{"compound": "Zn₃BeS₄ (zinc beryllium sulfide)", "space_group": "I-42m, tetragonal", "system": "300 K", "method": "r2SCAN meta-GGA", "a-axis lattice thermal conductivity of a single 100 nm grain [W/m-K]": 6.5, "phonon thermal conductivity in the b direction inside one 100 nm grain [W/m-K]": 6.5, "lattice thermal conductivity κL of an individual 100 nm crystallite along the c axis [W/m-K]": 5.8}